With HSE06, we obtain for AlAg$_2$Sr$_2$ in Immm an electronic density of states near the Fermi level (within about 0.2 eV) of 0.432 states/eV per atom, an arithmetic mean of the Voigt and Reuss shear moduli of 15.87 GPa, an E$_{Hill}$ of 41.66 GPa, a Poisson's ratio from the Hill-averaged bulk and shear moduli of 0.312, a v$_L$ (polycrystal) of 3.418 km/s and a transverse elastic wave velocity in the polycrystal of 1.785 km/s.